First-principles data

compound	space group	system	functional	remark	final-state energy E_FS for CH4 dissociation (adjacent fragments, RPBE) [eV]
Ni-Ir compound Ni2Ir	No. 63	(131) surface plane	RPBE	on (131), C next to Ir, H to Ir and Ni	0.32
L10 PtCo(101) surface	-	-	RPBE	on (101), C next to Pt, H to Co and Pt	0.82
Y-Pt-Zn compound YPtZn	No. 62	(210) surface plane	RPBE	on (210), next to Pt and Y	0.72